Computed values

At the HSE06 (VASP, on a learned potential's structure, mesh: 2) level, Si hopping along O-Si⁴⁺-O at a Si(110)/SiO2 interface, model D (around 25: Si-O-Si 141° and 127°) at -0.1% strain shows an energy after the jump minus energy before of 0.850 eV.
According to HSE06 (CP2K, on a learned potential's structure), O hopping along Si⁰-Si²⁺-O at a Si(001)/SiO2 interface, model A (entry 30: Si-Si 2.39 Å, Si-O-Si 141°) at +3.0% strain has an energy after the jump minus energy before of 5.21 eV.